Simulation summary

Task: estimate the PBEsol result for ZrS2 (P21/c) (+2.4% biaxial strain in the (001) plane, other dimensions held).
Answer: mean nearest-neighbour (NN) spacing 2.550 Å, shortest Zr–neighbor distance in the first coordination shell 2.509 Å and maximum distance from Zr to its first-shell neighbors 2.739 Å

Q: What does PBEsol give for NaLiAl₂O₄ (C2/m) (+2.4% shear strain between [001] and [010])?
A: The mean nearest-neighbour (NN) spacing is 1.979 Å, the shortest Al–neighbor distance in the first coordination shell is 1.892 Å and the maximum distance from Al to its first-shell neighbors is 1.974 Å.

Task: estimate the PBE result for Cr₂CGe (P6₃/mmc) (on the lattice of Ti2CGe).
Answer: mean nearest-neighbour (NN) spacing 2.249 Å and average distance from the Cr site to its 3 nearest neighbors 2.036 Å

Task: estimate the LDA result for HfC (hafnium carbide) (Fm3̄m) (on the lattice of NbC).
Answer: mean nearest-neighbour (NN) spacing 2.208 Å and average distance from the Hf site to its 6 nearest neighbors 2.208 Å

Task: estimate the PBEsol result for t-hafnium oxide (+2% biaxial strain in the (110) plane, other dimensions held).
Answer: mean nearest-neighbour (NN) spacing 2.059 Å, shortest Hf–neighbor distance in the first coordination shell 2.059 Å and maximum distance from Hf to its first-shell neighbors 2.059 Å

Q: What does r2SCAN give for Na₂Cu₄S₃ (C2/m) (+2.4% biaxial strain in the (010) plane, other dimensions held)?
A: The mean nearest-neighbour (NN) spacing is 2.431 Å, the shortest Cu–neighbor distance in the first coordination shell is 2.265 Å and the maximum distance from Cu to its first-shell neighbors is 2.809 Å.

Task: estimate the PBEsol result for ordered Hf₀.₅Ti₀.₅N (P6̄m2) (-3% biaxial strain in the (11-20) plane, other dimensions held).
Answer: mean nearest-neighbour (NN) spacing 2.101 Å, shortest Hf–neighbor distance in the first coordination shell 2.157 Å and maximum distance from Hf to its first-shell neighbors 2.180 Å

Q: What does PBE give for AgCd2InSe4 (P1) (on the lattice of AgZn2InSe4) (remark: doubtful: the cells may differ in a second way, such as a distortion that only some of them made, so their differences needn't come from the stated change)?
A: The mean nearest-neighbour (NN) spacing is 2.558 Å and the average distance from the Cd site to its 4 nearest neighbors is 2.604 Å.

Task: estimate the PBE result for a 2D form of WSSe.
Answer: mean nearest-neighbour (NN) spacing 2.466 Å, thickness d from the bottommost to the topmost atom 3.252 Å, lattice parameter a 3.253 Å and average distance from the W site to its 6 nearest neighbors 2.485 Å

Task: estimate the PBEsol result for Li₂IrZn (F4̄3m).
Answer: mean nearest-neighbour (NN) spacing 2.569 Å, lattice parameter a 5.934 Å and average distance from the Zn site to its 8 nearest neighbors 2.569 Å

Task: estimate the PBEsol result for LaSi2NbO8 (I-4m2) (+2.4% biaxial strain in the (100) plane, other dimensions held).
Answer: mean nearest-neighbour (NN) spacing 1.761 Å, shortest Si–neighbor distance in the first coordination shell 1.654 Å and maximum distance from Si to its first-shell neighbors 1.682 Å

Q: What does LDA give for Zr2N2S (P63/mmc) (+1.5% shear strain between [1-100] and [11-20])?
A: The mean nearest-neighbour (NN) spacing is 2.235 Å, the shortest N–neighbor distance in the first coordination shell is 2.103 Å and the maximum distance from N to its first-shell neighbors is 2.161 Å.

Task: estimate the PBEsol result for CaCdAsI (Pmm2) (+3% uniaxial strain along [001], other dimensions held).
Answer: mean nearest-neighbour (NN) spacing 2.759 Å, shortest Cd–neighbor distance in the first coordination shell 2.547 Å and maximum distance from Cd to its first-shell neighbors 2.547 Å

Task: estimate the PBEsol result for cristobalite-type boron phosphate (I4̄) (on the lattice of BAsO4).
Answer: mean nearest-neighbour (NN) spacing 1.485 Å and average distance from the P site to its 4 nearest neighbors 1.541 Å

Q: What does PBE give for Pb₃ZrTi₂O₉ (P4mm) (+1.5% biaxial strain in the (001) plane, other dimensions held)?
A: The mean nearest-neighbour (NN) spacing is 2.045 Å, the shortest Zr–neighbor distance in the first coordination shell is 1.922 Å and the maximum distance from Zr to its first-shell neighbors is 2.095 Å.

Q: What does PBEsol give for ordered Si₀.₅Ge₂.₅N₄ (Pm) (+1.5% shear strain between [010] and [001])?
A: The mean nearest-neighbour (NN) spacing is 1.806 Å, the shortest N–neighbor distance in the first coordination shell is 1.739 Å and the maximum distance from N to its first-shell neighbors is 1.872 Å.

Q: What does PBEsol give for NbAg (Cmme) (on the lattice of WAg)?
A: The mean nearest-neighbour (NN) spacing is 2.717 Å and the average distance from the Nb site to its 14 nearest neighbors is 2.947 Å.

Q: What does PBE give for Sr₂TiSnO₆ (I4/m) (on the lattice of Sr2HfSnO6)?
A: The mean nearest-neighbour (NN) spacing is 2.162 Å and the average distance from the Ti site to its 6 nearest neighbors is 2.015 Å.

Task: estimate the PBEsol result for a 2D form of TiMo₂Te₆.
Answer: mean nearest-neighbour (NN) spacing 2.697 Å, thickness d from the bottommost to the topmost atom 3.943 Å, lattice parameter a 3.528 Å, unit-cell parameter b 18.55 Å and average distance from the Te site to its 3 nearest neighbors 2.741 Å

Q: What does PBEsol give for MgAl₂O₄ (magnesium aluminate) (Imma) (on the lattice of MgGa2O4)?
A: The mean nearest-neighbour (NN) spacing is 1.897 Å and the Al-site bond distance averaged over the first neighbor shell is 1.936 Å.

Q: What does r2SCAN give for a sheet of NbSe2 (-0.5% biaxial strain in its plane)?
A: The mean nearest-neighbour (NN) spacing is 2.602 Å, the thickness d from the bottommost to the topmost atom is 3.331 Å, the shortest Se–neighbor distance in the first coordination shell is 2.602 Å and the maximum distance from Se to its first-shell neighbors is 2.602 Å.

Task: estimate the r2SCAN result for Na₂La₂Zr₃O₁₀ (I4/mmm) (on the lattice of Na2La2Ti3O10).
Answer: mean nearest-neighbour (NN) spacing 2.020 Å and Zr-site bond distance averaged over the first neighbor shell 1.969 Å

Q: What does PBEsol give for 24R-silicon carbide (+3% biaxial strain in the (0001) plane, other dimensions held)?
A: The mean nearest-neighbour (NN) spacing is 1.903 Å, the shortest C–neighbor distance in the first coordination shell is 1.901 Å and the maximum distance from C to its first-shell neighbors is 1.934 Å.

Q: What does PBEsol give for a 2D form of In₂GaSb₃Se₉?
A: The mean nearest-neighbour (NN) spacing is 2.699 Å, the thickness d from the bottommost to the topmost atom is 6.497 Å, the lattice parameter a is 6.830 Å and the Se-site bond distance averaged over the first neighbor shell is 2.803 Å.

Task: estimate the PBEsol result for ordered W₀.₅Mo₀.₅N (P6₃/mmc) (+1.5% uniaxial strain along [0001], other dimensions held).
Answer: mean nearest-neighbour (NN) spacing 2.173 Å, shortest W–neighbor distance in the first coordination shell 2.210 Å and maximum distance from W to its first-shell neighbors 2.210 Å

Q: What does PBE give for rhombohedral bismuth (+1.5% shear strain between [0001] and [11-20])?
A: The mean nearest-neighbour (NN) spacing is 3.099 Å, the shortest Bi–neighbor distance in the first coordination shell is 3.099 Å and the maximum distance from Bi to its first-shell neighbors is 3.120 Å.

Task: estimate the PBEsol result for Ba₂ZrTiO₆ (P4/mmm) (+1.2% shear strain between [100] and [001]).
Answer: mean nearest-neighbour (NN) spacing 2.168 Å, shortest O–neighbor distance in the first coordination shell 1.937 Å and maximum distance from O to its first-shell neighbors 2.128 Å

Task: estimate the PBEsol result for a 2D form of ZrSnSe₄ (+2.4% biaxial strain in its plane).
Answer: mean nearest-neighbour (NN) spacing 2.697 Å, thickness d from the bottommost to the topmost atom 3.105 Å, shortest Sn–neighbor distance in the first coordination shell 2.707 Å and maximum distance from Sn to its first-shell neighbors 2.802 Å

Q: What does r2SCAN give for Cd3ZnSe2Te2 (Cm) (-3% uniaxial strain along [001], other dimensions held)?
A: The mean nearest-neighbour (NN) spacing is 2.588 Å, the shortest Cd–neighbor distance in the first coordination shell is 2.637 Å and the maximum distance from Cd to its first-shell neighbors is 2.805 Å.

Q: What does LDA give for SrLa2HfO6 (P21/c) (+3.6% shear strain between [001] and [010])?
A: The mean nearest-neighbour (NN) spacing is 2.148 Å, the shortest Hf–neighbor distance in the first coordination shell is 2.033 Å and the maximum distance from Hf to its first-shell neighbors is 2.097 Å.

Q: What does PBE give for ZrSi₃ (I4/mmm) (on the lattice of ZrGa3)?
A: The mean nearest-neighbour (NN) spacing is 2.770 Å and the average distance from the Si site to its 12 nearest neighbors is 2.935 Å.

Q: What does rev-vdW-DF2 give for PbSi3C2Ge2 (P3m1) (on the lattice of SnSi3C2Ge2)?
A: The mean nearest-neighbour (NN) spacing is 2.222 Å and the Pb-site bond distance averaged over the first neighbor shell is 3.115 Å.